At the r2SCAN level, Zr-doped α-Ga₂O₃ (R-3c) with 6.25% of the Ga sites substituted (2.6×10²¹ cm⁻³) (neutral dopants in a periodic supercell, undoped r2SCAN lattice parameters, without SOC) (remark: the same calculation in HSE06 missed its lab check; the mass is rough, as the band is strongly mixed) shows an electron effective mass from the plasma frequency of 0.792 mₑ and an unscreened plasma frequency of 2.12 eV.
According to TASK on r2SCAN geometries, Zn₂SnO₄ (P₄₁₂₂) with Ga at 3.1×10²¹ cm⁻³ on 12.5% of Zn sites (neutral dopant in a periodic supercell, site coordinated by 6 O, undoped r2SCAN lattice parameters, site symmetry 2, without SOC) (remark: the same calculation in HSE06 missed its lab check; another form is close in energy, and other methods may prefer it) has an electron effective mass from the plasma frequency of 0.618 mₑ and an unscreened plasma frequency of 2.63 eV.
According to LAK on r2SCAN geometries, F-43m 3C-SiC with S impurities filling 3.12% of the C sites (N_S = 1.5×10²¹ cm⁻³) (neutral dopants in a periodic supercell, undoped r2SCAN lattice parameters, without SOC) (remark: the same calculation in HSE06 missed its lab check; the mass is rough, as the band is strongly mixed) has an electron effective mass from the plasma frequency of 0.417 mₑ and an unscreened plasma frequency of 3.16 eV.
At the TASK on r2SCAN geometries level, Zn2SnO4 (P4122) with Ce on 3.12% of the Zn sites (7.7×10²⁰ cm⁻³) (periodic array of neutral dopants, site beside 4 O, at the undoped r2SCAN lattice, no spin-orbit coupling) (remark: the same calculation in HSE06 missed its lab check; the relaxation didn't fully converge) shows an electron effective mass from the plasma frequency of 0.424 mₑ and an unscreened plasma frequency of 1.58 eV.
According to LAK on r2SCAN geometries, ZnO:V (P63mc, [V] = 2.6×10²¹ cm⁻³, 6.25% of Zn sites) (neutral dopants in a periodic supercell, undoped r2SCAN lattice parameters, without SOC) (remark: the same calculation in HSE06 missed its lab check; the mass is rough, as the band is strongly mixed) has an electron effective mass from the plasma frequency of 0.659 mₑ and an unscreened plasma frequency of 2.35 eV.
According to TASK on r2SCAN geometries, α-Ga₂O₃:H (R-3c) with 1.04% of O replaced by H (6.5 × 10^20 cm^-3) (neutral dopants in a periodic supercell, undoped r2SCAN lattice parameters, without SOC) (remark: the same calculation in HSE06 missed its lab check) has an electron effective mass from the plasma frequency of 0.451 mₑ and an unscreened plasma frequency of 1.41 eV.
According to TASK on r2SCAN geometries, diamond (Fd-3m) with 3.12% of the C atoms replaced by Sb (5.5×10²¹ cm⁻³) (neutral dopants in a periodic supercell, undoped r2SCAN lattice parameters, without SOC) (remark: the same calculation in HSE06 missed its lab check) has an electron effective mass from the plasma frequency of 0.478 mₑ and an unscreened plasma frequency of 4.00 eV.
According to LAK on r2SCAN geometries, H-doped α-Ga₂O₃ (R-3c) with 2.08% of the O sites substituted (1.3×10²¹ cm⁻³) (neutral dopants in a periodic supercell, undoped r2SCAN lattice parameters, without SOC) (remark: the same calculation in HSE06 missed its lab check; the mass is rough, as the band is strongly mixed) has an electron effective mass from the plasma frequency of 0.675 mₑ and an unscreened plasma frequency of 1.63 eV.